Simulation summary

We ran DFT (LDA) on Au10BaSr in No. 191 and found that its mean density of states in a window of roughly ±0.4 eV centred on E_F is 0.371 states/eV per atom.
We ran DFT-PBEsol on NbS4Te4W3 in No. 6 and found that its mean density of states in a window of roughly ±0.4 eV centred on E_F is 0.378 states/eV per atom.
When MoO8TaV2 in No. 65 is calculated with DFT-PBEsol, the mean density of states in a window of roughly ±0.4 eV centred on E_F is 0.511 states/eV per atom, the spin polarization near the Fermi level is 66.83 % and the maximum spin magnetic moment on a single atom is 1.211 Bohr magnetons.
We ran TPSS on MoNbSe8W2 in No. 44 (remark: doubtful) and found that its mean density of states in a window of roughly ±0.4 eV centred on E_F is 0.279 states/eV per atom.